Computed values

## SrAg4Sn2 (space group P4_2/mnm)
r²SCAN results
imaginary part of the dielectric constant due to interband transitions at 3 eV: 9.0
imaginary part of the dielectric constant due to interband transitions at 5 eV: 5.0

## CaCu2Ge2 (space group I4/mmm)
r²SCAN results
imaginary part of the dielectric constant due to interband transitions at 3 eV: 14
imaginary part of the dielectric constant due to interband transitions at 5 eV: 7.7

## Mg3RhAu2In3 (space group P-62m)
r²SCAN results
imaginary part of the dielectric constant due to interband transitions at 3 eV: 16
imaginary part of the dielectric constant due to interband transitions at 5 eV: 4.7

## Ca2HfPt4Ga3 (space group P-4m2)
r²SCAN results
imaginary part of the dielectric constant due to interband transitions at 0.5 eV: 78
imaginary part of the dielectric constant due to interband transitions at 0.75 eV: 60
imaginary part of the dielectric constant due to interband transitions at 1 eV: 38
imaginary part of the dielectric constant due to interband transitions at 1.25 eV: 26
imaginary part of the dielectric constant due to interband transitions at 1.5 eV: 26
imaginary part of the dielectric constant due to interband transitions at 2 eV: 15

## BaIr2In8 (space group C2/m)
r²SCAN results
imaginary part of the dielectric constant due to interband transitions at 3 eV: 15
imaginary part of the dielectric constant due to interband transitions at 5 eV: 6.6

## SrMgNi4 (space group F-43m)
r²SCAN results
imaginary part of the dielectric constant due to interband transitions at 0.5 eV: 79
imaginary part of the dielectric constant due to interband transitions at 0.75 eV: 51
imaginary part of the dielectric constant due to interband transitions at 1 eV: 47
imaginary part of the dielectric constant due to interband transitions at 1.25 eV: 32
imaginary part of the dielectric constant due to interband transitions at 1.5 eV: 27
imaginary part of the dielectric constant due to interband transitions at 2 eV: 17

## CaLa2PdIn3Ge2 (space group Amm2)
r²SCAN results
imaginary part of the dielectric constant due to interband transitions at 3 eV: 14
imaginary part of the dielectric constant due to interband transitions at 5 eV: 7.0

## Cs3In2Cl7 (space group I4/mmm)
r²SCAN+rVV10 results
imaginary part of the dielectric constant due to interband transitions at 0.5 eV: 0.32
imaginary part of the dielectric constant due to interband transitions at 0.75 eV: 10
imaginary part of the dielectric constant due to interband transitions at 1 eV: 0.03
imaginary part of the dielectric constant due to interband transitions at 1.25 eV: 0.00
imaginary part of the dielectric constant due to interband transitions at 1.5 eV: 0.00
imaginary part of the dielectric constant due to interband transitions at 2 eV: 0.00

## Mg14InAl (space group P4/mmm)
r²SCAN results
imaginary part of the dielectric constant due to interband transitions at 0.5 eV: 118
imaginary part of the dielectric constant due to interband transitions at 0.75 eV: 72
imaginary part of the dielectric constant due to interband transitions at 1 eV: 52
imaginary part of the dielectric constant due to interband transitions at 1.25 eV: 42
imaginary part of the dielectric constant due to interband transitions at 1.5 eV: 23
imaginary part of the dielectric constant due to interband transitions at 2 eV: 11

## MgHfCuAu (space group F-43m)
r²SCAN results
imaginary part of the dielectric constant due to interband transitions at 3 eV: 8.8
imaginary part of the dielectric constant due to interband transitions at 5 eV: 9.2

## Na2Cu2Se3 (space group C2/m)
r²SCAN results
imaginary part of the dielectric constant due to interband transitions at 0.5 eV: 15
imaginary part of the dielectric constant due to interband transitions at 0.75 eV: 6.7
imaginary part of the dielectric constant due to interband transitions at 1 eV: 4.7
imaginary part of the dielectric constant due to interband transitions at 1.25 eV: 5.4
imaginary part of the dielectric constant due to interband transitions at 1.5 eV: 6.1
imaginary part of the dielectric constant due to interband transitions at 2 eV: 2.6

## CaRhSn (space group Pnma)
r²SCAN results
imaginary part of the dielectric constant due to interband transitions at 0.5 eV: 68
imaginary part of the dielectric constant due to interband transitions at 0.75 eV: 42
imaginary part of the dielectric constant due to interband transitions at 1 eV: 27
imaginary part of the dielectric constant due to interband transitions at 1.25 eV: 23
imaginary part of the dielectric constant due to interband transitions at 1.5 eV: 17
imaginary part of the dielectric constant due to interband transitions at 2 eV: 11

## La2Pd4Zn3In (space group P-4m2)
r²SCAN results
imaginary part of the dielectric constant due to interband transitions at 0.5 eV: 107
imaginary part of the dielectric constant due to interband transitions at 0.75 eV: 65
imaginary part of the dielectric constant due to interband transitions at 1 eV: 39
imaginary part of the dielectric constant due to interband transitions at 1.25 eV: 23
imaginary part of the dielectric constant due to interband transitions at 1.5 eV: 17
imaginary part of the dielectric constant due to interband transitions at 2 eV: 11

## Cu12ZnAl3 (space group P4/mmm)
r²SCAN results
imaginary part of the dielectric constant due to interband transitions at 0.5 eV: 53
imaginary part of the dielectric constant due to interband transitions at 0.75 eV: 15
imaginary part of the dielectric constant due to interband transitions at 1 eV: 6.3
imaginary part of the dielectric constant due to interband transitions at 1.25 eV: 3.6
imaginary part of the dielectric constant due to interband transitions at 1.5 eV: 2.3
imaginary part of the dielectric constant due to interband transitions at 2 eV: 1.7

## Ag8Te (space group I4/mmm)
r²SCAN results
imaginary part of the dielectric constant due to interband transitions at 3 eV: 8.1
imaginary part of the dielectric constant due to interband transitions at 5 eV: 4.4

## Pd4Pt4Sn (space group I4/mmm)
r²SCAN results
imaginary part of the dielectric constant due to interband transitions at 0.5 eV: 118
imaginary part of the dielectric constant due to interband transitions at 0.75 eV: 67
imaginary part of the dielectric constant due to interband transitions at 1 eV: 47
imaginary part of the dielectric constant due to interband transitions at 1.25 eV: 35
imaginary part of the dielectric constant due to interband transitions at 1.5 eV: 27
imaginary part of the dielectric constant due to interband transitions at 2 eV: 20

## Pd2Pt2Zn (space group Immm)
r²SCAN results
imaginary part of the dielectric constant due to interband transitions at 3 eV: 12
imaginary part of the dielectric constant due to interband transitions at 5 eV: 5.2

## ScNi3Ga2 (space group P6/mmm)
r²SCAN results
imaginary part of the dielectric constant due to interband transitions at 3 eV: 15
imaginary part of the dielectric constant due to interband transitions at 5 eV: 5.9

## Sr3In2Ga2 (space group C2/m)
r²SCAN results
imaginary part of the dielectric constant due to interband transitions at 0.5 eV: 21
imaginary part of the dielectric constant due to interband transitions at 0.75 eV: 28
imaginary part of the dielectric constant due to interband transitions at 1 eV: 20
imaginary part of the dielectric constant due to interband transitions at 1.25 eV: 22
imaginary part of the dielectric constant due to interband transitions at 1.5 eV: 18
imaginary part of the dielectric constant due to interband transitions at 2 eV: 18

## Rh4Pt4Sb (space group I4/mmm)
r²SCAN results
imaginary part of the dielectric constant due to interband transitions at 0.5 eV: 129
imaginary part of the dielectric constant due to interband transitions at 0.75 eV: 80
imaginary part of the dielectric constant due to interband transitions at 1 eV: 50
imaginary part of the dielectric constant due to interband transitions at 1.25 eV: 35
imaginary part of the dielectric constant due to interband transitions at 1.5 eV: 29
imaginary part of the dielectric constant due to interband transitions at 2 eV: 26

## Hf4ZnGaC2 (space group P-6m2)
r²SCAN results
imaginary part of the dielectric constant due to interband transitions at 0.5 eV: 27
imaginary part of the dielectric constant due to interband transitions at 0.75 eV: 28
imaginary part of the dielectric constant due to interband transitions at 1 eV: 33
imaginary part of the dielectric constant due to interband transitions at 1.25 eV: 26
imaginary part of the dielectric constant due to interband transitions at 1.5 eV: 19
imaginary part of the dielectric constant due to interband transitions at 2 eV: 11

## CaAu8 (space group I4/mmm)
r²SCAN results
imaginary part of the dielectric constant due to interband transitions at 0.5 eV: 152
imaginary part of the dielectric constant due to interband transitions at 0.75 eV: 70
imaginary part of the dielectric constant due to interband transitions at 1 eV: 31
imaginary part of the dielectric constant due to interband transitions at 1.25 eV: 15
imaginary part of the dielectric constant due to interband transitions at 1.5 eV: 9.5
imaginary part of the dielectric constant due to interband transitions at 2 eV: 7.2

## SrMg3In2 (space group C2/m)
r²SCAN results
imaginary part of the dielectric constant due to interband transitions at 3 eV: 12
imaginary part of the dielectric constant due to interband transitions at 5 eV: 2.4

## CaCuIn3 (space group I4mm)
r²SCAN results
imaginary part of the dielectric constant due to interband transitions at 0.5 eV: 23
imaginary part of the dielectric constant due to interband transitions at 0.75 eV: 21
imaginary part of the dielectric constant due to interband transitions at 1 eV: 16
imaginary part of the dielectric constant due to interband transitions at 1.25 eV: 15
imaginary part of the dielectric constant due to interband transitions at 1.5 eV: 19
imaginary part of the dielectric constant due to interband transitions at 2 eV: 24